Simulation summary

Within r2SCAN, NiPt3 (I4/mmm) is found to have a reflectance (450 nm) of 66 %, a reflectance (550 nm) of 74 %, a reflectance (633 nm) of 75 % and a reflectance (650 nm) of 75 %.
Within r2SCAN+rVV10, Br1 Hg1 Rb2 (Cmcm, orthorhombic) is found to have a permittivity at 633 nm (ε1) of 2.0 and a permittivity at 633 nm (ε2) of 2.8.
Within r2SCAN+rVV10, La5Bi3Br (P63/mcm) is found to have a resistivity times mean free path along worst axis of 61.5 ×10⁻¹⁶ Ω m².
Within r2SCAN+U, Hf1 O4 V1 (I41md, tetragonal) is found to have a sizes of spin moments (with spin-orbit coupling, V) of 0.83 μB and a net spin moment (with spin-orbit coupling) of 1.00 μB per formula unit.
Within r2SCAN, Mg2 Pd8 Pt3 (P-1, triclinic) is found to have a mean Bader charge (Mg) of 1.63 e, a mean Bader charge (Pd) of -0.24 e and a mean Bader charge (Pt) of -0.43 e.
Within r2SCAN+rVV10, Au3 Hf1 Te4 (P-43m, cubic) is found to have a nearest neighbours (Au–Te) of 2.73 Å and a nearest neighbours (Hf–Te) of 2.84 Å.
Within r2SCAN, B6 Cr1 Mn2 (Immm, orthorhombic) is found to have a net magnetic moment of 0.00 μB per atom.
Within r2SCAN, Sc2Zn3Al3 (Amm2) is found to have a bulk modulus of 88 GPa.
Within r2SCAN+U, Cu2 F6 Y1 (C2/m, monoclinic) is found to have a field gradient Vzz (Y) of -5.37 ×10²¹ V/m², a field gradient's asymmetry (Y) of 0.48, a field gradient Vzz (Cu) of -8.72 ×10²¹ V/m², a field gradient's asymmetry (Cu) of 0.73, a quadrupole coupling size (Cu) of 46.4 MHz and a highest NQR line (Cu) of 25.2 MHz.
Within r2SCAN+rVV10, Br4 Ce1 I1 Li1 (C2/m, monoclinic) is found to have a volume of 34.7 Å³ per atom.
Within r2SCAN, Ca1 Co2 Ge2 Zn1 (P-3m1, trigonal) is found to have a quadrupole coupling size (Co) of 34.2 MHz, a highest NQR line (Co) of 7.32 MHz, a field gradient Vzz (Zn) of 5.94 ×10²¹ V/m², a field gradient's asymmetry (Zn) of 0.00, a quadrupole coupling size (Zn) of 17.5 MHz and a highest NQR line (Zn) of 5.26 MHz.
Within r2SCAN+rVV10, As1 Pa1 S4 (C2, monoclinic) is found to have an electron mass within layers of 2.6 m_e, an electron density of states mass of 7.3 m_e, an effective density of conduction states at 300 K of 5e+20 per cm³, a distance to the next conduction band of 0.06 eV, a hole mass of 0.86 m_e and a hole mass within layers of 0.63 m_e.
Within r2SCAN+rVV10, P1 Se2 Te1 Y4 (P2/m, monoclinic) is found to have an elastic constant (C11) of 137 GPa, an elastic constant (C12) of 42.2 GPa, an elastic constant (C13) of 55.5 GPa, an elastic constant (C22) of 143 GPa, an elastic constant (C23) of 57.5 GPa and an elastic constant (C33) of 125 GPa.
Ag1 Pd7 Te2 (I4/mmm, tetragonal) was studied in r2SCAN, where its states at the Fermi level equals 0.53 per eV per atom.
Within r2SCAN, Sc2Au3 (I4/mmm) is found to have an interband ε2 (0.5 eV) of 27, an interband ε2 (0.75 eV) of 49, an interband ε2 (1 eV) of 20, an interband ε2 (1.25 eV) of 10, an interband ε2 (1.5 eV) of 11 and an interband ε2 (2 eV) of 15.
Ga4 La3 Rh4 (C2/m, monoclinic) was studied in r2SCAN, where its electrons per atom (filled shells, La 5d) equals 1.9, its band centre from the Fermi level (filled shells, La 5d) equals -2.45 eV, its electrons per atom (filled shells, La 4f) equals 0.2, its band centre from the Fermi level (filled shells, La 4f) equals -1.65 eV, its electrons per atom (filled shells, Rh 4d) equals 8.4 and its band centre from the Fermi level (filled shells, Rh 4d) equals -2.32 eV.